formula & symmetry & theory & result \\
\hline
rhombohedral BaRhCu2 & R3m, no. 160 & r2SCAN & L* value 77; CIELAB a* (+ red, − green) -2; b* 1; chroma (C*ab) 2 \\
tetragonal MgBeSi2As4 & I-4, no. 82 & r2SCAN & r²SCAN energy gap without spin-orbit interaction 1.48 eV \\
tetragonal Fe5IrSi2 & P-4m2, no. 115 & r2SCAN & ΔHf -0.30 eV per atom \\
rhombohedral Sr3Lu4O9 & R32, no. 155 & r2SCAN & shear modulus G 57.5 GPa; modulus of elasticity in tension 150 GPa; Poisson's ratio 0.30; mass density 7.50 g/cc; inverse volume compressibility 126 GPa; elastic anisotropy index Aᵁ 0.43 \\
Cs3LiU2Se6 & C2/m & r²SCAN+rVV10 & net spin moment 0.33 μB per atom \\
hexagonal RaGa2O4 & P6322, no. 182 & r2SCAN & calculated direct band gap with SOC 3.49 eV \\
orthorhombic MgPd3Au2 & Cmmm, no. 65 & r2SCAN & ratio of absorption cross-section to particle volume for a small sphere suspended in water at wavelengths of 400 to 700 nm 19 μm²/μm³; ratio of absorption cross-section to particle volume for a small sphere suspended in water at wavelengths of 700 to 1350 nm 5.5 μm²/μm³ \\
orthorhombic C10H10BCl2F4Mo & Pmmn, no. 59 & HSE06 & calculated electronic band gap 2.71 eV \\